Compound & Space group & Functional & Result \\
\hline
C9H8Cl3NO2 & P-1 & r2SCAN+rVV10 & theoretical minimum direct band gap 3.18 eV \\
RaSn₃Br₈ & R3̄m & HSE06 & theoretical minimum direct band gap 2.97 eV; theoretical band gap including spin-orbit coupling 2.59 eV; theoretical lowest direct bandgap including spin-orbit interaction 2.90 eV \\
ZnFe₂F₆ & P4₂/mnm & HSE06 & theoretical minimum direct band gap 3.24 eV \\
Cs₂TeF₇ & C2/c & HSE06 & theoretical minimum direct band gap 1.70 eV; theoretical band gap including spin-orbit coupling 1.58 eV \\
Na2Ba4Tc2O11 & Amm2 & HSE06 & theoretical minimum direct band gap 1.47 eV \\
Cs₂IBr & R3̄m & HSE06 & theoretical minimum direct band gap 5.00 eV; theoretical band gap including spin-orbit coupling 4.68 eV; theoretical lowest direct bandgap including spin-orbit interaction 4.68 eV \\
ScTaNbO₆ & P4₂nm & HSE06 & theoretical minimum direct band gap 1.66 eV \\
Cu₃NbSe₃S & R3m & HSE06 & theoretical minimum direct band gap 2.80 eV; theoretical band gap including spin-orbit coupling 2.20 eV \\